DFT results

optB88-vdW//rev-vdW-DF2 run on cleavage of Ta(CH3)3Cl2* into Ta(CH3)3Cl* + Cl* on a TaSi2(10-12) slab terminated by Si and pre-covered by 3.9 N(CH3)2 per nm², 1.53 nm² cell (remark: the same calculation in rev-vdW-DF2 missed its lab check on clean surfaces' barriers) finished: Ea from the adsorbed reactant = 1.38 eV, transition-state level on the energy profile, with the gas-phase reactant as zero = 0.70 eV
rev-vdW-DF2 run on reaction Rh(MeCp)(chd)* → Rh(chd)* + (MeCp)* on Rh(211) precovered with 7.3 CO per nm², 1.78 nm² cell, chd: 1,3-cyclohexadiene (remark: this method missed its lab check on clean surfaces' barriers) finished: Ea from the adsorbed reactant = 0.69 eV, transition-state level on the energy profile, with the gas-phase reactant as zero = -1.70 eV
optB88-vdW//rev-vdW-DF2 run on reaction Ir(EtCp)(CO)2* → Ir(cyclo[C(CHCH3)CHCHCHCH])(CO)2* + H* on Ir(111) precovered with 5.6 CO per nm², 1.61 nm² cell (remark: the same calculation in rev-vdW-DF2 missed its lab check on clean surfaces' barriers) finished: Ea from the adsorbed reactant = 0.84 eV
r2SCAN+rVV10//rev-vdW-DF2 run on Ti(CH3)Cl3(ads) → Ti(CH2)Cl3(ads) + H(ads) on TiSi2(111) (C54 phase, Si termination, Cl precoverage 10.3 nm⁻²), 1.36 nm² cell (remark: the same calculation in rev-vdW-DF2 missed its lab check on clean surfaces' barriers; the surface itself rearranges; the layer rearranges into a lower form than its reference; it may split as it lands; the layer has a lower arrangement that the search missed; counts from the reactant's rearranged layer; the top may be too high, as its layer is in a higher form than the reactant's; may include a further rebuilding of the surface) finished: Ea from the adsorbed reactant = 2.03 eV
rev-vdW-DF2 run on reaction AlH(CH3)2* → AlH(CH3)* + CH3* on Al-terminated RuAl(100) precovered with 2.5 acac per nm², 1.61 nm² cell, acac: acetylacetonate (remark: this method missed its lab check on clean surfaces' barriers; the layer rearranges into a higher form than its reference, and a lower one may exist) finished: Ea from the adsorbed reactant = 1.14 eV, reverse activation barrier from the separately adsorbed products = 1.98 eV, transition-state level on the energy profile, with the gas-phase reactant as zero = -0.38 eV
rev-vdW-DF2 run on ZrBr2* → ZrBr* + Br* elementary reaction on Si-terminated ZrSi2 ((021) facet, axes c < a < b) (remark: this method missed its lab check) finished: Ea from the adsorbed reactant = 0.73 eV
rev-vdW-DF2 run on reaction HCOOH* → HCO* + OH* on Ru(0001) precovered with 1.3 dmpd per nm², 1.59 nm² cell, dmpd: 2,4-dimethylpentadienyl (remark: this method missed its lab check on clean surfaces' barriers) finished: Ea from the adsorbed reactant = 0.22 eV
optB88-vdW//rev-vdW-DF2 run on reaction AlCpCl* → Al(Cp)* + Cl* on Al-terminated D023-ZrAl3(110) (remark: the same calculation in rev-vdW-DF2 missed its lab check) finished: Ea from the adsorbed reactant = 0.14 eV